Computed values

| compound | system | method | result |
|---|---|---|---|
| initially bare TiN(100), then modified (N replaced by 3 F: 1.4 per nm²) | recoil ejection of F from the surface, kick along the outward normal to the F atom, which has 5 F-Ti bonds to the surface and lies 2.01 Å below the highest atom, 0.71 nm² cell at 0 K, one trajectory after a recoil of 9.946 eV | r2SCAN molecular dynamics | fluorine height increase Δh at 5.41 fs 0.54 Å; fluorine height increase Δh at 11.08 fs 1.08 Å; fluorine height increase Δh at 16.33 fs 1.52 Å; fluorine height increase Δh at 23.67 fs 2.05 Å; fluorine height increase Δh at 32.08 fs 2.59 Å; fluorine height increase Δh at 39.88 fs 3.03 Å |
| 1L MoS2 + 1.4 F nm⁻² | recoil ejection of F from the surface, outermost F atom with 1 F-S bond to the surface, 2.715 eV recoil along the outward surface normal, 1.40 nm² cell, 0 K, single trajectory | r2SCAN molecular dynamics | fluorine height increase Δh at 10.26 fs 0.51 Å; fluorine height increase Δh at 23.44 fs 1.04 Å; fluorine height increase Δh at 40.62 fs 1.57 Å; fluorine height increase Δh at 60.23 fs 2.07 Å; fluorine height increase Δh at 79.84 fs 2.54 Å |